{"formula": "single-layer CuSbP₂S₆ with the CuInP₂S₆ structure", "case": "coherent polarization reversal at fixed lattice", "xc": "HSE06 on r2SCAN+rVV10 geometries", "remark": "not checked against measurements; not at this method's own saddle", "energy barrier for polarization switching [meV per 10-atom cell]": 193.23}
{"formula": "vacant O site in amorphous In–Ga–Zn oxide (In:Ga:Zn = 3:1:2)", "case": "mean of the values at the individual sites", "xc": "DD-PBE0 + transition-state theory with r2SCAN prefactors", "remark": "a learned potential made the glass; not checked against measurements; only 9 of 28 sites gave a value; in r2SCAN it would probably ionise first at most sites; a larger cell would probably lower r2SCAN's barrier at most sites", "order of magnitude (log10) of the per-second rate of the vacancy's lowest-barrier move at 100 °C, charge state 0": -11.7, "order of magnitude (log10) of the per-second rate of the vacancy's lowest-barrier move at 400 °C, charge state 0": -0.2}